Compound, Space group, Method, Average Drude plasma frequency [eV]
SrAl2Si2, P-3m1, "r²SCAN, from the Fermi surface", 1.19
Ti3C2N, Immm, "r²SCAN, from the Fermi surface", 5.22
AcPt2In4, Pnma, "PBEsol, from the Fermi surface", 3.95
ZrNb2C2, R-3m, "r²SCAN, from the Fermi surface", 3.66
Sr2HgN, Cmcm, "r²SCAN, from the Fermi surface", 2.63
Sc2InN, P63/mmc, "r²SCAN, from the Fermi surface", 4.26
ZrRuSi, P-62m, "r²SCAN, from the Fermi surface", 4.06
Sr2InAl3, Cm, "r²SCAN, from the Fermi surface", 2.48
CaNiSn, P21/c, "r²SCAN, from the Fermi surface", 2.52
BaMg2Ge2, I4/mmm, "r²SCAN, from the Fermi surface", 1.94
LiZrS2, R-3m, "r²SCAN+rVV10, from the Fermi surface", 4.34
CaAu4Ge2, C2/m, "r²SCAN, from the Fermi surface", 4.14
Sc3Se2S2, C2/m, "r²SCAN, from the Fermi surface", 3.10
Ti3NbC4, Cmmm, "r²SCAN, from the Fermi surface", 5.15
Pt3Cd2, R32, "r²SCAN, from the Fermi surface", 3.60
CuAu3, Pm-3m, "r²SCAN, from the Fermi surface", 7.85